Within DFT (PBEsol), Pb4HgSSe4 in R3m, No. 160 is found to have an effective mass of electrons of 0.13 m0. Within SevenNet-0 (machine-learned potential), Mn2Ge in P63/mmc, No. 194 (-0.5% biaxial strain in the (0001) plane) is found to have a total energy per atom referenced to zero strain of 0.493 meV per atom and a mean in-plane stress σ_∥ (positive = tensile) of -1.242 GPa. Within PET-OMat-S (machine-learned potential), BiInSe3 in P21/m, No. 11 is found to have a Debye temperature derived from elastic moduli of 142.5 K. Within vdW-DF-cx, MoRu2IrAl2 in I4mm, No. 107 is found to have a DOS within ~0.4 eV of E_F of 0.484 states/eV per atom. LaRuRhP2 in I-4m2, No. 119 was studied in DFT (PBEsol), where its bulk modulus B equals 126 GPa. Zn3Se2Te in Imm2, No. 44 was studied in DFT (PBEsol) (remark: doubtful), where its mean electronic dielectric constant ε_∞ equals 8.135 and its long-wavelength refractive index n_∞ averaged over polarisation directions equals 2.852. ordered Rb0.5K0.5AuC2 in P-4m2, No. 115 was studied in DFT (PBEsol), where its V/N equals 25.3 Å³/atom. B1 BaO was studied in DFT (r2SCAN), where its V/N equals 21.3 Å³/atom. Within HLE16, MgZnCdSe3 in P21 is found to have a computed bandgap of 2.81 eV. hexagonal Sb2Te in P-3m1, No. 164 (+1.5% biaxial strain in the (10-10) plane, other dimensions held) was studied in OFR2, where its DOS within ~0.2 eV of E_F equals 0.062 states/eV per atom. alpha-Ti (+0.5% uniaxial strain along [11-20]) was studied in MACE-MPA-0 (machine-learned potential) (remark: without LO-TO splitting), where its top zone-centre optical mode equals 115 cm^-1. Within WC, TlAsF4 in C2 is found to have a computed direct gap E_g,dir of 4.402 eV.